Compound; Space group; System; Theory; Remark; Result
pristine Ru(0001); -; "reaction [C4H10O3P]H* + HfCl4 → [C4H10O3P]HfCl3* + HCl at a full inhibitor layer of butylphosphonic acid (bound by BuPO3H2 → PC4H10O3* + ½ H2; 5.7 per nm²), 1.57 nm² cell"; optB88-vdW//r2SCAN+rVV10; "not checked against measurements; a higher saddle may lie on the way; an unconfirmed saddle; the reference layer relaxed to a lower form"; "apparent activation energy relative to the separated reactants 0.69 eV; activation barrier from the adsorbed state 1.26 eV"
amorphous Ga2O3; -; O atom (bonded to 3 Ga at 1.85 to 1.95 Å), defect-free, quenched sample 3; r2SCAN with semicore states; "such values missed their lab check; a learned potential made the glass"; electric quadrupole coupling constant C_Q of the O-17 nucleus 6.09 MHz
InGaZnO₄; P2/m; N substituting for O complexed with N substituting for O, Ga and Zn ordered in rows, charge +3, spin 1/2, on the O site with 2 Ga and 2 Zn at a mean 1.99 Å and the O site with 1 Ga and 3 In at a mean 2.15 Å, about Cs symmetry, nucleus: Zn with 3 O at 1.92 to 1.94 Å, 3.22 Å from the atom with the most spin, mean of 2 alike; PBEsol on HSE06 geometries; the isotropic part lacks core polarization; "a_iso(⁶⁷Zn) 10.8 MHz; axial hyperfine parameter b(⁶⁷Zn) (where A∥ = a + 2b) 1.51 MHz"
gaseous WHF3; -; name: trifluorohydridotungsten; ωB97M-V without VV10//ωB97X-D3(BJ); -; μ 0.73 D
single CO molecule on suspended graphene with a one-ring hexavacancy whose 6 edge carbons are substituted by nitrogen; -; in its physisorption well; r2SCAN+rVV10; -; "centre-of-mass height above the mid-plane of the sheet 2.16 Å; COM-to-defect-center distance projected onto the sheet plane 0.23 Å; angle between the line from the molecule's O to its C and the normal that points away from the sheet 84 degrees; Bader charge of the molecule -0.01 e; d_min(C_mol–N_sheet) 3.09 Å; d_min(O_mol–N_sheet) 3.37 Å"
a-SiO₂ (4.1 OH/nm²); -; "MoCl5 adsorbed on a full inhibitor layer of tris(dimethylamino)(methyl)silane (bound by SiMe(NMe2)3 + H* → SiC5H15N2* + C2H7N; 1.4 per nm²), less one molecule per cell,, 1.45 nm² cell"; transition-state theory on rev-vdW-DF2//r2SCAN+rVV10; "not checked against measurements; one patch of a glass that a learned potential made; the slab has a lower form; with estimated vibrations"; "Arrhenius desorption activation energy of the intact molecule at 400 °C 1.07 eV; common logarithm of k_des in s⁻¹ for the molecularly adsorbed species leaving intact at 250 °C 7.9; common logarithm of k_des in s⁻¹ for the molecularly adsorbed species leaving intact at 400 °C 10.3; common logarithm of k_des in s⁻¹ for the molecularly adsorbed species leaving intact at 550 °C 11.7"
Li and Si co-doped wurtzite GaN (12.5% and 25% of cation sites, respectively); -; stress-free, one quasi-random Ga30Si12Li6N48 cell; r2SCAN+rVV10; not checked against measurements; "a-axis length 3.115 Å; unit-cell parameter c 5.069 Å"
diamond-cubic Ge; Fd-3m; N on Ge's site next to P on Ge's site, at the measured lattice, charge 0, atom: P with 3 Ge at 2.36 Å, part of the defect; HSE06 ΔSCF on r2SCAN geometries; "such values missed their lab check, which had only other elements; one k-point can split like atoms by about 0.3 eV"; ΔEB(P 2p) relative to P_Ge (q = +1) -1.25 eV
Si₄O₅N₂-on-silicon system with (001) substrate orientation; -; "O atom (bonded to 2 Si at 1.59 to 1.76 Å with an angle of 162°; 2.2 Å from the defect's centre; 2.5 Å into the amorphous Si4O5N2 from the interface) at interstitial H (charge -1; 4.2 Å into the amorphous Si4O5N2 from the interface) in a stack"; r2SCAN ΔSCF on HSE06 geometries; "atoms' shifts narrowly missed their lab check; one small model of the interface"; O 1s binding energy shift with respect to the same atom without the defect -1.93 eV
a-HfO₂ (6.7 OH/nm²); -; "reaction [C6H5S]* + Hf(NMe2)4 → NMe2* + [C6H5S]Hf(NMe2)3 (Hf(NMe2)4 = tetrakis(dimethylamido)hafnium) at a full inhibitor layer of benzenethiol (bound by PhSH + OH* → C6H5S* + H2O; 4.2 per nm²), less one molecule per cell,, 1.19 nm² cell"; optB88-vdW//r2SCAN+rVV10; "not checked against measurements; one patch of a glass that a learned potential made; the separated products may be too high"; reaction energy between isolated reactants and isolated products -0.03 eV
gaseous iPrNH2; -; name: isopropylamine; binary-encounter-Bethe (BEB) theory on Hartree-Fock orbitals with an ωB97M-V threshold; not checked against measurements; "Maxwellian-averaged ionization rate coefficient at an electron temperature of 2 eV 2.1e-16 m³/s; Maxwellian-averaged ionization rate coefficient at an electron temperature of 3 eV 1.7e-15 m³/s; Maxwellian-averaged ionization rate coefficient at an electron temperature of 5 eV 1.2e-14 m³/s; Maxwellian-averaged ionization rate coefficient at an electron temperature of 10 eV 6.8e-14 m³/s"
bare Rh(111) surface; -; "F atom (bonded to C; one of 6 alike) of intact adsorbed hexafluoroacetylacetone (enol), coverage 1.01 per nm²"; r2SCAN on r2SCAN+rVV10 geometries; -; "atoms-in-molecules (AIM) charge on F in the ground state -0.67 e; Bader atomic charge q(F) in the core-hole final state, hole charge counted 0.04 e; number of electrons gained by the adsorbate on core-hole formation from Bader analysis, which overestimates the charge transfer 0.49; initial-state F 1s CLS range over like atoms (max − min) 0.68 eV"
clean Si(001)-2×1 with its top two layers of Ge; -; reaction AsH3(g) → AsH2* + H* (dissociative adsorption) at the two atoms of one dimer (bare Ge and bare Ge), 2.36 nm² cell; rev-vdW-DF2//r2SCAN+rVV10; not checked against measurements; "adsorption energy before reaction, E(adsorbed) − E(separated) -0.64 eV; reaction energy with the separated reactants as the zero of energy, to the product -1.38 eV"
neutral Re atom interacting with a neutral Pb atom in vacuum; -; lowest electronic state found, spin-unrestricted; scalar-relativistic Hartree-Fock; unlike r2SCAN's; net number of unpaired electrons at 1.6 Å 5
bare Al(111); -; recoil ejection of Al from the surface, kick along the outward normal to the Al atom, which has 9 Al-Al bonds to the surface and is outermost, 0.83 nm² cell at 0 K, one trajectory after a recoil of 4.55 eV; r2SCAN molecular dynamics; -; "normal kinetic energy of the Al atom at 9.26 fs 4.30 eV; normal kinetic energy of the Al atom at 19.23 fs 3.83 eV; normal kinetic energy of the Al atom at 28.04 fs 3.39 eV; normal kinetic energy of the Al atom at 39.44 fs 2.80 eV; normal kinetic energy of the Al atom at 52.13 fs 2.17 eV; normal kinetic energy of the Al atom at 64.18 fs 1.64 eV"
F adatom on freestanding monolayer 1T-ZrS₂; -; -; r2SCAN+rVV10; "a shallow level, mostly set by the cell's size; depends on the cell's size; one charge is never the lowest in HSE06 (negative U); such values missed their lab check"; "ε(−/0) − Ev 0.20 eV; Ec − ε(−/0) 1.33 eV; vacuum-referenced (0/-1) charge transition level -6.60 eV"
OH/NH-terminated β-Si₃N₄(0001) (6.0 and 6.0 nm⁻², respectively); -; ordered monolayer of the aminosilane C15H35NSi (O-H* + R-SiMe2(NMe2) → O-SiMe2R* + HNMe2, R = undecyl), 2 molecules per nm², 1 per cell; optB88-vdW on rev-vdW-DF2 geometries; not checked against measurements; energy change per molecule on reaction of the gas with the uncoated surface (negative if energy is released) -2.01 eV
a-In–Ga–Zn–O with cation ratio In:Ga:Zn = 2:1:2; -; "O atom (neighbours Ga at 1.94 Å (which has 3 O), In at 2.21 Å (6 O), In at 2.29 Å (6 O), In at 2.30 Å (6 O); 2.97 Å from the defect) at an O vacancy holding one H (charge +1; as H on metal; the missing O was bonded to 1 In and 2 Ga; nearest metals Ga at 2.1 Å, Ga at 2.4 Å, In at 2.7 Å, Zn at 3.2 Å and Zn at 3.2 Å)"; HSE06 on r2SCAN geometries; "such values missed their lab check; a learned potential made the glass; the sign means little, as η is near 1"; "electric quadrupole coupling constant C_Q of the O-17 nucleus 2.32 MHz; η (EFG) 0.94"
wurtzite CoO(0001) with 5.7 bridging OH per nm² (a model of cobalt's native oxide), carrying the product of MoCl5 → MoCl4* + Cl*; -; reaction MoCl4* + H2 → MoHCl3* + HCl, 1.40 nm² cell, gas at 10 Pa; transition-state theory on HSE06-D3(BJ)//r2SCAN+rVV10; "not checked against measurements; other bonds change too; the precursor's own reaction is doubtful"; "Arrhenius activation energy for desorption of the gaseous product at 250 °C 0.99 eV; log10[k_des(product) (s⁻¹)] at 250 °C 6.1"
NbRh₃; P6₃/mmc; -; HSE06; not checked against measurements; "resistivity–mean free path product for transport along a, constant-λ approximation 10.4 ×10⁻¹⁶ Ω m²; ρ₀λ product along c (constant mean free path approximation) 8.15 ×10⁻¹⁶ Ω m²; (ρ₀λ)_avg, average over transport directions, constant mean free path 9.53 ×10⁻¹⁶ Ω m²"
gas-phase reaction Zr(OEt)4 + H2S → Zr(OEt)3(SH) + EtOH; -; -; PBE0-D3(BJ); not checked against measurements; "ΔH_298K for the reaction 30.5 kJ mol⁻¹; ΔrS(298 K, 1 bar) 33 J/(mol K)"
shorted thin-film capacitor of wurtzite-structured ZnO(0001) with N-terminated NbN(111) as top and bottom electrodes; -; 8 cation planes thick, rock-salt NbN strained to fit the film, abrupt single-domain model, planes counted from the interface that the polarization points away from; r2SCAN+rVV10; "not checked against measurements; an electrode reconstructed"; "layer-averaged cation Bader charge (cation layer 7) 1.27 e; layer-averaged cation Bader charge (cation layer 8) 1.25 e"
interstitial F in amorphous In-Zn oxide (In:Zn = 2:1); -; at a site where it rests at charge -1 as a fluoride ion, with F bonded to Zn at 2.01 Å, Zn at 2.08 Å, Zn at 2.29 Å, Fermi level at the conduction band minimum, against ½F2; HSE06; "a learned potential made the glass; not checked against measurements; one site in one model"; energy required to form the defect in charge state -1 -2.65 eV
polar dissociation of an isolated InCl₂(OH₂) molecule to InCl₂⁻ and H₂O⁺ by electron impact; -; -; PBE0-D3(BJ)//ωB97X-D3(BJ); not checked against measurements; thermodynamic threshold energy at 0 K 9.78 eV
CH₃ overlayer on ZrSi₂(021) (Si termination, c < a < b); -; 0.92 nm² cell; RPBE//rev-vdW-DF2; not checked against measurements; "mean adsorption energy per adsorbate at 1.1 per nm² (negative values mean binding) -2.29 eV; mean adsorption energy per adsorbate at 2.2 per nm² (negative values mean binding) -2.23 eV; mean adsorption energy per adsorbate at 3.3 per nm² (negative values mean binding) -2.13 eV; mean adsorption energy per adsorbate at 5.5 per nm² (negative values mean binding) -1.99 eV; mean adsorption energy per adsorbate at 6.6 per nm² (negative values mean binding) -1.91 eV; mean adsorption energy per adsorbate at 7.6 per nm² (negative values mean binding) -1.73 eV"
amorphous Al₂O₃ on an amorphous InGaZnO₄ substrate; -; "added N atom (bonded to 1 Al at 1.78 Å, 1 Ga at 1.89 Å and 1 In at 2.12 Å; 0.1 Å into the amorphous InGaZnO4 from the interface) at an O vacancy with added N (charge -1; 0.1 Å into the amorphous InGaZnO4 from the interface) in a stack"; HSE06; "one small model of the interface; includes a wider rearrangement of the stack"; IAO partial charge on N in the ground state -1.05 e
Cu; Fm3̄m; in tension along [221], other stresses relaxed; RPBE; the same calculation in r2SCAN missed its lab check; theoretical tensile strength, taken at the first true-stress peak 5.56 GPa
polar orthorhombic (Pca21) HfO2 with Gd on 6.25% of the cation sites and compensating vacancies on 1.56% of the O sites; -; (001) film at +2% biaxial strain, one quasi-random Hf30Gd2O63 cell, single domain, axis 1 the long one and 3 along the polarization as counted from fluorite; r2SCAN+rVV10; -; "clamped-ion piezoelectric stress constant e33 0.53 C/m2; relaxed-ion minus clamped-ion piezoelectric constant e33 -2.58 C/m2; C33 at fixed internal atomic coordinates 422 GPa"
AlN(101̄0) surface with one terminal Al-F bond per top-layer Al and one terminal N-H bond per top-layer N; -; etch step *AlF + *NH + HF(g) + H2O(g) → *AlF-F + *NH-H + H2O(g) (HF splitting its H-F bond over AlF and NH, with H2O as the proton's relay), 0.93 nm² cell; HSE06-D3(BJ)//r2SCAN+rVV10; -; "calculated pre-reaction bandgap of the thin slab with surface states 6.05 eV; HOMO level of the slab before the etch step (E_vac = 0) -9.18 eV; lowest unoccupied level of the slab relative to the vacuum level before reaction -3.14 eV; calculated gap between the highest occupied and lowest unoccupied levels of the thin slab, surface states included, after the step and loss of any gaseous product 6.04 eV; position of the slab's highest occupied electronic level after the step and loss of any gaseous product (vacuum level set to zero) -9.42 eV; lowest unoccupied orbital energy ε_LUMO of the slab relative to E_vac (post-step, any volatile product removed) -3.38 eV"
pristine Co(0001); -; "reaction MoO2Cl2 → MoO2Cl* + Cl* at a full inhibitor layer of aniline (bound by aniline → C6H6N* + ½ H2; 2.0 per nm²), less one molecule per cell,, 1.47 nm² cell, gas at 10 Pa"; transition-state theory on optB88-vdW//r2SCAN+rVV10; "not checked against measurements; from a constrained structure, not a true saddle; with estimated vibrations"; log10 of the forward rate constant from the adsorbed state (s⁻¹) at 400 °C 10.4
unpassivated silicon (100) in the p(2×2) tilted-dimer structure; -; "Al atom (in CH3Al; bonded to C, and to 3 Si of the surface) of reacted AlHMe2 (split into CH4Al (on Si) and CH3 (on Si)), coverage 0.85 per nm²"; r2SCAN ΔSCF on r2SCAN+rVV10 geometries; "its lab check passed, but had no case like this; its calibration, in a metal, may not carry over; other products may be lower"; Al 2p3/2 BE (vs. E_vac of the adsorbate-free surface, one-point calibration to experiment) 78.52 eV
adsorbed CHC on the (111) surface of molybdenum; -; 1.2 nm² cell; rev-vdW-DF2; -; integral formation energy per adsorbate at 10.0 nm⁻², CH₄(g)/H₂(g) references 2.32 eV